DFT results

With LDA, we obtain for neutral antisite selenium on the sulfur sublattice in Ag₂HgGeS₂Se₂ (C2, #5) (32-atom host supercell, chemical potentials taken from the elemental phases) a defect formation energy of 0.4 eV.
With TM, we obtain for intermetallic Mg₂LaCd₃ (Amm2, #38) a density of states within about 0.4 eV of the Fermi level of 0.542 states/eV per atom.